Calculated properties

Formula, Symmetry, Method, Calculated density [g/cm³], Formation energy ΔEcp relative to the most competing phases [meV/atom], Cohesive energy (E_coh) [eV/atom]
monoclinic PbAu2O5, C2/c, r2SCAN+rVV10, 10.57, 146, 3.53